[DFT (r2SCAN)] Sr₃Ga₄ (Immm), (100) facet, 10.7 Å film: electronic density of states near the Fermi level (within about 0.2 eV) = 0.699 states/eV per atom
[r²SCAN+SOC] ScHfAg₄ (P4/mmm), (101) facet, 13.0 Å film: electronic density of states near the Fermi level (within about 0.2 eV) = 0.748 states/eV per atom